Computed values

Q: What does PBEsol+D3(BJ) give for Ag2HgSiSTe3 (Cm)?
A: The E_f is -0.08 eV per atom.